Calculated properties

We ran r2SCAN on Al2CS (R-3m) and found that its formation energy is -0.73 eV per atom.
When Pr₃SeS₂ (P3̄m1, #164) is calculated with r2SCAN+rVV10, the elongation of the equilibrium shape is 1, the flatness of the equilibrium shape is 1.01, the share of the equilibrium shape on its main form of face is 100 %, the mean surface energy of the equilibrium shape is 0.73 J/m², the formation energy of a 5 nm particle is -2.095 eV per atom and the sphericity of the equilibrium shape is 0.81.